Within DFT-PBEsol, orthorhombic ZrGe2SiO8 in Imm2, no. 44 (remark: doubtful: it includes the strain energy of another functional's geometry) is found to have an energy relative to the Cmm2 order of -4.761 meV/atom. Within DFT-PBEsol, orthorhombic ordered Hf0.75Ti0.25O2 in Pmm2, no. 25 is found to have a volume of 11 Å³ per atom. Within PET-OMat-S (machine-learned potential), orthorhombic Nb3AsP2 in Imm2, no. 44 (ε = +2% along [100], all other strain components zero) is found to have an energy relative to the unstrained cell of 5.843 meV/atom and a uniaxial stress, positive in tension of 5.477 GPa. Within DFT-PBEsol, hexagonal NbMo3N4 in P-6m2, no. 187 is found to have a density of states within about 0.2 eV of the Fermi level of 0.338 states/eV per atom, a shear modulus (Hill average) of 235.4 GPa, a Young's modulus (Hill average) of 582.4 GPa, an elastic constant C11 of 630.2 GPa, an elastic constant C12 of 202.4 GPa and an elastic constant C13 of 223.0 GPa. monoclinic Rb2GeSe3 in C2/m, no. 12 (uniaxial strain ε = -2.4% along [001]) was studied in DFT (LDA), where its electron effective mass equals 0.93 electron masses. rhombohedral CaCdC2O6 in R-3, no. 148 ((10-10) in-plane biaxial strain of +1%) was studied in PET-OMat-S (machine-learned potential), where its volume equals 13 Å³ per atom. Within DFT-r2SCAN, monoclinic ordered HfSn0.5Ge0.5O4 in Cm, no. 8 is found to have a mean distance from the Sn site to its 6 nearest neighbours of 2.084 Å. tetragonal NbZrO4 in P-4m2, no. 115 (-1.5% (110) biaxial strain, out-of-plane dimension fixed) was studied in LAK, where its density of states within about 0.2 eV of the Fermi level equals 0.661 states/eV per atom.